Q: What does RPBE give for Mn-for-Ti substitution at the (011) twin boundary of C54-TiSi₂ (0.88 solute atoms per nm², with a the shortest axis and c the longest) (remark: not checked against measurements; the solute's site lies off the boundary plane)?
A: The energy of segregation from the same kind of site in bulk TiSi₂ to the most stable site (negative if bound) is 0.00 eV.